First-principles data

- short-circuited Pt(111)/wurtzite AlN(0001)/Pt(111) capacitor, single-domain film of 16 cation layers, abrupt interfaces, fcc-Pt coherently strained to the film: r2SCAN+rVV10 (remark: not checked against measurements; an electrode reconstructed) out-of-plane zero-field polarization of the structure at the film center, relative to the layered hexagonal phase 135.2 μC cm⁻², electric displacement at the centre of the film 135.2 μC cm⁻², relative change in out-of-plane lattice spacing from bulk to film center at the same in-plane lattice 0.0 %
- (001)-oriented polar orthorhombic HfO₂ (space group Pca2_1) between short-circuited (111)-oriented iridium electrodes, 8-cation-layer monodomain film, abrupt interfaces, face-centered cubic iridium strained to match, cubic fluorite as the polarization reference: r2SCAN+rVV10 (remark: not checked against measurements; the electrode is strained by up to 6.4%) P_z(mid-film structure) − P_z(cubic fluorite) at zero field 56.8 μC cm⁻², electric displacement at the centre of the film 56.9 μC cm⁻², relative change in out-of-plane lattice spacing from bulk to film center at the same in-plane lattice -0.2 %